First-principles data

[r2SCAN+U] Co2O6SbZn (P1), evaluated at temperature T = 600 K: frequency below which heat is carried (50%) = 66 cm-1, frequency below which heat is carried (90%) = 177 cm-1